Simulation summary

- RbKAu2S2 (space group Amm2): DFT (r2SCAN) static dielectric constant 9
- Sc2S2Te (space group Immm), biaxial ε_∥ = +4.5%, (100) plane: DFT (r2SCAN) static dielectric constant 22
- Na3Ag2AuF6 (space group C2/m): DFT (PBEsol) static dielectric constant 6
- Ca2Pb3O8 (space group C2/m): DFT (r2SCAN) static dielectric constant 11
- NaKH2 (space group R3m): DFT (r2SCAN) static dielectric constant 11
- NaInSeTe (space group I212121): DFT (r2SCAN) static dielectric constant 8
- PbZn3Se2Te2 (space group Amm2): DFT (PBEsol) (remark: doubtful) static dielectric constant 18
- Ba4SeS2Te (space group Pmmm), uniaxial [001] strain of +0.5%: DFT (PBEsol) static dielectric constant 19